Calculated properties

1. Cs3NaSi4 (space group Cmcm): r2SCAN n(Cs 5p) per atom summed over filled states 5.9, band center ε_5p − E_VBM of occupied Cs states -9.57 eV, n(Si 3p) per atom summed over filled states 3.1, band center ε_3p − E_VBM of occupied Si states -1.54 eV
2. Yb₃Si₅ (space group P-62m): r2SCAN n(Yb 5d) per atom summed over filled states 2.1, ytterbium 5d band centre (filled states only, Fermi level at zero) -3.51 eV, n(Yb 4f) per atom summed over filled states 13.7, ytterbium 4f band centre (filled states only, Fermi level at zero) -0.32 eV, n(Si 3p) per atom summed over filled states 2.7, silicon 3p band centre (filled states only, Fermi level at zero) -3.17 eV
3. Zn₂CuTeO₆ (space group P2₁/c): r2SCAN+U n(Cu 3d) per atom summed over filled states 9.2, band center ε_3d − E_VBM of occupied Cu states -3.38 eV, n(Zn 3d) per atom summed over filled states 9.9, band center ε_3d − E_VBM of occupied Zn states -4.35 eV, n(Te 5s) per atom summed over filled states 0.7, band center ε_5s − E_VBM of occupied Te states -9.89 eV
4. C₈H₁₀Br₃NO₈Pb (space group P-1): r2SCAN+rVV10 n(N 2p) per atom summed over filled states 4.1, band center ε_2p − E_VBM of occupied N states -5.82 eV, n(H 1s) per atom summed over filled states 0.4, band center ε_1s − E_VBM of occupied H states -8.24 eV, n(Pb 6s) per atom summed over filled states 1.9, band center ε_6s − E_VBM of occupied Pb states -6.30 eV
5. YAgCs₂I₆ (space group Fm-3m): r2SCAN+rVV10 n(Cs 5p) per atom summed over filled states 6.0, band center ε_5p − E_VBM of occupied Cs states -7.64 eV, n(Ag 4d) per atom summed over filled states 9.9, band center ε_4d − E_VBM of occupied Ag states -2.65 eV, n(Y 4d) per atom summed over filled states 1.8, n(I 5p) per atom summed over filled states 5.5
6. Ga₄CuNi₂Ca (space group R-3m): r2SCAN n(Ni 3d) per atom summed over filled states 8.9, nickel 3d band centre (filled states only, Fermi level at zero) -1.98 eV, n(Cu 3d) per atom summed over filled states 9.7, copper 3d band centre (filled states only, Fermi level at zero) -3.89 eV, n(Ga 4s) per atom summed over filled states 1.2, gallium 4s band centre (filled states only, Fermi level at zero) -6.67 eV
7. Pt₅Mn (space group C2/m): r2SCAN n(Mn 3d) per atom summed over filled states 5.5, manganese 3d band centre (filled states only, Fermi level at zero) -3.02 eV, n(Pt 5d) per atom summed over filled states 9.0, platinum 5d band centre (filled states only, Fermi level at zero) -3.41 eV
8. Ga₂EuAs₂O₇ (space group R32): r2SCAN n(O 2p) per atom summed over filled states 4.7, band center ε_2p − E_VBM of occupied O states -6.41 eV